Computed values

DFT-HSE06 run on Se3Sr (space group P4/n) finished: calculated band gap = 1.98 eV
DFT-HSE06 run on CaPb4Te5 (space group I4/m) finished: calculated band gap = 1.59 eV